At the PET-MAD-S 1.6 (machine-learned potential) level, monoclinic Li2LuBiTe4 in P2/m, no. 10 shows a polycrystalline shear modulus in the Voigt-Reuss-Hill approximation of 19.23 GPa, an E_VRH of 48.07 GPa, a polycrystalline Poisson's ratio ν (Hill average) of 0.250, a polycrystalline longitudinal sound velocity of 2.963 km s⁻¹, an aggregate shear-wave velocity V_S of 1.712 km s⁻¹ and a Θ_D (elastic) of 184.7 K.
According to HSE12s, tetragonal zirconium monosulfide in P4/nmm, no. 129 (remark: doubtful) has an average band velocity magnitude at E_F of 4.961 10⁵ m/s.